Calculated properties

When Re on the In site in zinc blende InP (net spin 2 μB at charge +2 and 1 μB at charge +1) is calculated with DD-r2SCAN (remark: such values missed their lab check), the relaxation energy (charge +2, from the geometry of charge +1) is 0.10 eV, the Huang Rhys factor (charge +2, from the geometry of charge +1) is 5.1, the effective phonon energy (charge +2, along the +2/+1 configuration coordinate) is 17 meV, the relaxation energy (charge +1, from the geometry of charge +2) is 0.11 eV, the Huang Rhys factor (charge +1, from the geometry of charge +2) is 5.1 and the effective phonon energy (charge +1, along the +2/+1 configuration coordinate) is 18 meV.
When an O atom (neighbours Zn at 2.04 Å (which has 4 O), Zn at 2.05 Å (3 O), In at 2.06 Å (6 O), In at 2.13 Å (6 O); 3.56 Å from the defect) at an O vacancy holding one H (charge -1; as H on metal; the missing O was bonded to 1 In, 1 Ga and 1 Zn; nearest metals In at 1.9 Å, Ga at 2.0 Å, Zn at 2.4 Å, In at 2.5 Å and Ga at 3.0 Å) in amorphous indium gallium zinc oxide with an atomic ratio of In:Ga:Zn = 3:2:1 is calculated with DFT-r2SCAN (remark: not checked against measurements; a learned potential made the glass; it may ionize in a larger cell; metals trap two of the electrons, and in HSE06 such forms are almost never as stable as charge +1; includes a lasting rearrangement of the glass; without the cell's charged background, about 0.2 eV higher per unit of positive charge; with the core hole its sign may differ), the initial-state O 1s binding-energy shift (relative to its element's mean in the defect-free film) is -0.02 eV and the initial-state O 1s binding-energy shift (relative to the same atom without the defect) is 0.57 eV.
When an O atom (of a hydroxyl; neighbours Ga at 1.90 Å (which has 4 O), Zn at 2.11 Å (5 O), Zn at 2.14 Å (5 O); H at 1.000 Å; 1.0 Å from the defect) at interstitial H (charge +1; as a hydroxyl; nearest metals Ga at 2.3 Å, Zn at 2.4 Å, Ga at 2.5 Å, Ga at 2.5 Å and Zn at 2.6 Å) in amorphous gallium-zinc oxide (2:1 Ga:Zn) is calculated with HSE06 on r2SCAN geometries (remark: such values missed their lab check; a learned potential made the glass; the sign means little, as η is near 1), the quadrupole coupling C_Q of ¹⁷O is 4.53 MHz and the field-gradient asymmetry η is 0.87.
We ran transition-state theory on rev-vdW-DF2 on one nickel atom adsorbed on the bare (001) face of β-phase Mo$_{2}$N (remark: the same calculation in r2SCAN+rVV10 missed its lab check on barriers) and found that its rate per path of hopping in the easiest direction (25 °C) is 0.00021 s⁻¹, its rate per path of hopping in the easiest direction (100 °C) is 0.33 s⁻¹, its rate per path of hopping in the easiest direction (250 °C) is 1500 s⁻¹ and its rate per path of hopping in the easiest direction (400 °C) is 160000 s⁻¹.
We ran r2SCAN+rVV10//rev-vdW-DF2 on the reaction WOF4* → WF4* + O* on Si-terminated tetragonal WSi2(112) precovered with 6.4 Cl per nm² (1.24 nm² cell) (remark: the same calculation in rev-vdW-DF2 missed its lab check on clean surfaces' barriers; the surface itself rearranges; the layer has a lower arrangement that the search missed; the saddle has no imaginary mode on a rigid slab; may include a further rebuilding of the surface) and found that its activation barrier from the adsorbed reactant is 1.81 eV.
When a surface Mo atom (bonded to 10 Mo, and to O of the adsorbate; 0.1 Å above the adsorbate-free surface's top heavy atom; one of 2 alike) beside intact adsorbed Cr(CO)6 on clean (110) surface of molybdenum (coverage 0.89 per nm²) is calculated with PBEsol ΔSCF on r2SCAN+rVV10 geometries (remark: its lab check passed, but had no case like this), the core-level Mo 3d5/2 binding energy (from the Fermi level, calibrated to one measured line) is 227.85 eV and the core-level Mo 3d5/2 binding-energy shift (relative to the substrate's own line) is -0.05 eV.
We ran r2SCAN on r2SCAN+rVV10 geometries on a surface Cu atom (bonded to 9 Cu, and to Cu of the adsorbate; level with the adsorbate-free surface's top heavy atom; one of 3 alike) beside the adsorbed product of the step Cu(acac)2 → Cu(acac)* + acac* on clean (111) surface of copper (coverage 1.14 per nm²) (remark: the product may have lower forms) and found that its Bader charge of Cu (ground state) is -0.01 e, its Bader charge of Cu (with the core hole, counting its charge) is 0.48 e and its range of the initial-state Cu 2p3/2 shifts over the like atoms (highest less lowest) is 0.13 eV.
When the gas-phase ligand exchange Ti(N(CH3)2)3Cp + AlCl3 → Ti(N(CH3)2)3Cl + AlCpCl2 is calculated with transition-state theory with Eckart tunneling on r2SCAN-D4//ωB97X-D3(BJ) (remark: not checked against measurements; a lower saddle may exist; a far lower saddle may exist; the pair may be trapped as a complex; another path may be far faster), the log10 of the rate constant in cm³ molecule⁻¹ s⁻¹ (100 °C, high-pressure limit) is -14.7, the log10 of the rate constant in cm³ molecule⁻¹ s⁻¹ (200 °C, high-pressure limit) is -14.9, the log10 of the rate constant in cm³ molecule⁻¹ s⁻¹ (300 °C, high-pressure limit) is -15.1 and the log10 of the rate constant in cm³ molecule⁻¹ s⁻¹ (400 °C, high-pressure limit) is -15.2.
We ran DFT-HSE06 on Al on Hf's site next to Ti on Hf's site in HfZrO4 (space group Pc) (an ordered alloy, in its lowest form at each charge) (remark: the supercell may bias an open shell's anisotropy; not checked against measurements) and found that its lowest principal value of the elastic dipole (positive if it expands the crystal) (charge -2, Fermi level at the valence band top) is -6.4 eV, its middle principal value of the elastic dipole (positive if it expands the crystal) (charge -2, Fermi level at the valence band top) is -0.4 eV and its highest principal value of the elastic dipole (positive if it expands the crystal) (charge -2, Fermi level at the valence band top) is 5.7 eV.
When an In atom (bonded to 5 O; 3.23 Å from the defect) at an O vacancy holding two H (charge +2; as one H on metal and a hydroxyl; the missing O was bonded to 3 In; nearest metals In at 2.2 Å, In at 2.3 Å, In at 2.4 Å, In at 3.2 Å and In at 3.2 Å) in amorphous In2O3 is calculated with LAK on r2SCAN geometries (remark: such values missed their lab check, which had only other elements; a learned potential made the glass), the quadrupole coupling C_Q of ¹¹⁵In is -258 MHz.
When H_i near the interfaces of HfO$_{2}$ with a SiO$_{2}$ interlayer on Si(001) (2.8 Å into the amorphous SiO2 from interface 3, the second interface of SiO2 with HfO2, bonded to 1 O at charge +1, bonded to 1 Si at charge -1) is calculated with DFT-HSE06 (remark: one site in one model; its depth differs with its charge; this method missed its lab check; includes rebonding), the mass-weighted displacement ΔQ between the charge states (+1/-1) is 7.5 amu^½ Å.
When a Co atom (in C12H9Co2O6; bonded to 5 C, and to 2 Ru of the surface) of reacted dicobalt hexacarbonyl tert-butylacetylene (split into C12H9Co2O6 (on O and Ru) and H (on Ru)) on Ru(0001), with a quarter layer of O in hcp hollows (2×2) (coverage 0.57 per nm²) is calculated with r2SCAN ΔSCF on r2SCAN+rVV10 geometries (remark: not checked against measurements; other products may be lower; less sure for a transition metal in a compound), the core-level Co 2p3/2 binding-energy shift (relative to Co bonded to 5 C and Co in gaseous CCTBA, after adding the adsorbate-free surface's work function) is -2.37 eV, the initial-state part of the Co 2p3/2 shift (relative to Co bonded to 5 C and Co in gaseous CCTBA, after adding the adsorbate-free surface's work function) is -0.11 eV and the final-state (screening) part of the Co 2p3/2 shift (relative to Co bonded to 5 C and Co in gaseous CCTBA, after adding the adsorbate-free surface's work function) is -2.26 eV.
When a free-standing rutile (P42/mnm) TiO$_{2}$(110) slab with 6 cation layers (2×1 cell, bare, doped with 2 Nd for Ti and 1 O vacancy per 38 Å² cell, dopants in the middle layers) is calculated with r2SCAN+rVV10 (remark: not checked against measurements), the solution energy (taking up hexagonal Nd2O3 and giving off rutile TiO2) is 0.710 eV per Nd and the magnitude of the change on doping in the vacuum-level step is 0.45 eV.
We ran HSE06 (partly with r2SCAN force constants) + T-matrix on a P interstitial in β-Si$_{3}$N$_{4}$ (space group P6$_{3}$/m, no. 176) (charge +2, 1 unpaired electron) (remark: not checked against measurements; the defect's scattering is probably a little low; a charged defect's resonance can depend on the cell's size; leaves out scattering by the defect's spin or reorientation; this method makes the pure crystal's conductivity far too high) and found that its lowest resonant phonon-scattering frequency (sharp or broad, from the scattering phase shifts) is 4.2 THz.
We ran DFT-r2SCAN on substitutional N on the O site near the interface of Al$_{2}$O$_{3}$ on GaN(0001) (4.6 Å into the amorphous Al2O3 from interface 2, the N face, (000-1), of GaN against Al2O3, at a site bonded to 3 Al) (remark: one site in one model; the same calculation in HSE06 missed its lab check) and found that its transition level above valence band of GaN (+1/0) is 0.35 eV and its transition level above valence band of GaN (0/-1) is 1.17 eV.
We ran binary-encounter-Bethe (BEB) theory on G0W0 levels//ωB97X-D3(BJ) on gaseous SnCl2I (name: dichloroiodotin) (remark: not checked against measurements) and found that its total electron-impact ionization cross section at 10 eV is 0.0758 Å², its total electron-impact ionization cross section at 12 eV is 0.890 Å², its total electron-impact ionization cross section at 15 eV is 3.71 Å², its total electron-impact ionization cross section at 20 eV is 7.94 Å², its total electron-impact ionization cross section at 30 eV is 13.0 Å² and its total electron-impact ionization cross section at 50 eV is 16.1 Å².
We ran optB88-vdW//rev-vdW-DF2 on SiHCl$_{3}$* → SiCl$_{3}$* + H* on the Si-terminated tetragonal MoSi$_{2}$(112) surface with 2.4 (CH$_{3}$)$_{3}$CN/nm² preadsorbed (1.65 nm² cell) (remark: the same calculation in rev-vdW-DF2 missed its lab check on clean surfaces' barriers; the barrier may be too low, as DFT didn't follow the whole path) and found that its activation barrier from the adsorbed reactant is 0.60 eV and its energy of the transition state relative to the gas-phase reactant is 0.09 eV.
We ran DFT-PBEsol on the band of the wag of GeH2 bonded to Ge (one mode per cell) at the reacting site after the step Ge2H6(g) → Ge2H5* + H* (at neighbouring atoms of two dimers in one row (bare Si and bare Ge)) on Si(001)-2×1 surface without adsorbates (2.4 nm² cell) (remark: the product may have lower forms) and found that its harmonic wavenumber is 471 cm-1.
We ran ωB97M-V//ωB97X-D3(BJ) on gaseous Hf(O)H2 (name: dihydridooxohafnium) and found that its adiabatic electron affinity is 1.35 eV.
We ran r2SCAN+rVV10 on initially clean monoclinic WO$_{3}$(001) with 2.8 HF per nm² adsorbed (1.08 nm² cell) (remark: from a provisional projection) and found that its mean ICOHP of the intact back bonds to O before the modification (surface W bonded to 1 F of the added atoms) is -7.01 eV and its mean ICOHP of the intact back bonds to O after the modification (surface W bonded to 1 F of the added atoms) is -7.02 eV.
When an F atom (bonded to B, and to Hf of the surface) of intact adsorbed BF3 on F-terminated m-HfO$_{2}$($\bar{1}$11) (18.3 F nm⁻²) (coverage 0.76 per nm²) is calculated with HSE06 ΔSCF on r2SCAN+rVV10 geometries (remark: not checked against measurements; the surface is metastable, as it has a lower form; a bond of the surface opens), the core-level F 1s binding-energy shift (relative to F bonded to B in gaseous BF3) is -1.41 eV.
When the ligand transfer Cl* + CF3COOH → CF3COO* + HCl, which hands CF3COO to a top Mg atom (originally bonded to 5 Cl) on MgCl$_{2}$ (10$\bar{1}$4) (1.56 nm² cell) is calculated with transition-state theory on rev-vdW-DF2//r2SCAN+rVV10 (remark: r2SCAN+rVV10 missed its lab check on barriers; a lower path may exist; the products lie above the transition state), the log10 of the rate of crossing the barrier in s⁻¹ (from the gas at 1 Torr, per free site, 150 °C) is 3.8, the log10 of the rate of crossing the barrier in s⁻¹ (from the gas at 1 Torr, per free site, 250 °C) is 3.0, the log10 of the rate of crossing the barrier in s⁻¹ (from the gas at 1 Torr, per free site, 350 °C) is 2.5, the log10 of the rate constant of crossing the barrier in s⁻¹ (from the adsorbed state, 150 °C) is 6.3, the log10 of the rate constant of crossing the barrier in s⁻¹ (from the adsorbed state, 250 °C) is 7.5 and the log10 of the rate constant of crossing the barrier in s⁻¹ (from the adsorbed state, 350 °C) is 8.3.
When CHCHC(a) → CHC(a) + CH(a) on oxygen-precovered iridium (211) at 5.5 O nm⁻² (1.09 nm² cell) is calculated with r2SCAN+rVV10//rev-vdW-DF2 (remark: not checked against measurements), the reaction energy (each species adsorbed separately) is -0.25 eV.
We ran DFT-r2SCAN on missing O atom with 2 H atoms added, near the boundary of amorphous HfO$_{2}$ on amorphous Al$_{2}$O$_{3}$ (0.1 Å into the amorphous Al2O3 from interface 1) (remark: one site in one model; one charge is only metastable; includes a wider rearrangement of the stack; the same calculation in HSE06 missed its lab check) and found that its transition level above valence band of amorphous HfO2 (+2/+1) is 4.47 eV.
When an O atom (bonded to 3 In and 2 Zn at 2.18 to 2.35 Å) in amorphous indium-zinc oxide (2:1 In:Zn) (defect-free, quenched sample 5) is calculated with LAK on r2SCAN geometries (remark: such values missed their lab check; a learned potential made the glass), the quadrupole coupling C_Q of ¹⁷O is 2.09 MHz.
When an In atom (neighbours O at 2.08, 2.12, 2.14 and 2.18 Å; H at 1.87 Å; nearest metal In at 3.10 Å; 1.87 Å from the defect) at an O vacancy holding two H (charge +2; as one H on metal and a hydroxyl; the missing O was bonded to 2 In and 2 Zn; nearest metals In at 2.1 Å, Zn at 2.1 Å, Zn at 2.4 Å, In at 2.8 Å and Zn at 3.0 Å) in amorphous In-Zn oxide (In:Zn = 1:2) is calculated with LAK ΔSCF on r2SCAN geometries (remark: not checked against measurements; a learned potential made the glass; without the cell's charged background, about 0.2 eV higher per unit of positive charge), the core-level In 3d binding-energy shift (relative to its element's mean in the defect-free film) is -0.04 eV.
When a Li–B defect pair ($\mathrm{Li_{Mg}}$–$\mathrm{B_{Mg}}$) in B1 MgO (charge -1, spin 1/2, about Cs symmetry, nucleus: Mg with 6 O at 2.04 to 2.14 Å and 1 B at 2.51 Å, 2.51 Å from the atom with the most spin, mean of 2 alike) is calculated with DFT-HSE06, the quadrupole coupling eQVzz/h of ²⁵Mg is -1.68 MHz, the field-gradient asymmetry η is 0.39, the net spin on the atom (in its Voronoi cell) is 0.006 electrons, the net s spin on the atom (in its PAW sphere) is 0.002 electrons and the net d spin on the atom (in its PAW sphere) is 0.001 electrons.
When B on the P site in Ga$_{3}$AlP$_{4}$ (space group P$\bar{4}$3m, no. 215) (an ordered alloy, with the pure elements as reservoirs) is calculated with DFT-HSE06 (remark: not checked against measurements), the formation energy with Fermi level in mid gap is 3.02 eV, the most stable charge with Fermi level in mid gap is -2 e, the formation energy with Fermi level at valence band top (charge -1) is 4.52 eV and the formation energy with Fermi level at valence band top (charge -2) is 5.31 eV.
We ran DFT-r2SCAN on a Si–N defect pair ($\mathrm{Si_{Ga}}$–$\mathrm{N_{P}}$) in 3C-GaP (charge 0, C3v symmetry, local vibrational mode: the 2nd highest of 2, shared by the defect's N and Si, 2-fold degenerate) and found that its isotope shift of the harmonic wavenumber (³⁰Si in place of ²⁸Si at the defect's Si) is -6.2 cm-1 and its isotope shift of the harmonic wavenumber (¹⁵N in place of ¹⁴N at the defect's N) is -3.1 cm-1.
When the gas-phase protolysis WO2Cl2 + CH3SH → WO2(CH3S)Cl + HCl is calculated with ωB97X-D3(BJ), the W-S distance (new bond in the first product) is 2.29 Å, the W-S Mayer bond order (new bond in the first product) is 1.22, the Hirshfeld charge on the W in the first product is 0.71 e, the H-Cl distance (new bond in the second product) is 1.28 Å and the H-Cl Mayer bond order (new bond in the second product) is 0.99.
When a freestanding (100)-oriented film of rocksalt GaN (Fm-3m, 8 cation layers thick) (2×2 cell, with 2 HF taken up on each face per 36 Å² cell) is calculated with r2SCAN+rVV10 (remark: not checked against measurements; the film left that phase as it relaxed, and what it became depends on the search), the mean bond length in cation layer 1 (counted from the surface, mean of both faces) is 1.942 Å, the mean bond length in cation layer 2 (counted from the surface, mean of both faces) is 1.965 Å, the mean bond length in cation layer 3 (counted from the surface, mean of both faces) is 1.964 Å and the mean bond length in cation layer 4 (counted from the surface, mean of both faces) is 1.964 Å.
We ran DFT-r2SCAN on La interstitial migration in cubic Sc$_{2}$O$_{3}$ (path: the lowest for long-range travel, charge +3) (remark: a rival form or path lies close; it may have changed its form; not checked against measurements) and found that its migration barrier at -2% biaxial strain in the (001) plane in the most favourable orientation is 2.602 eV.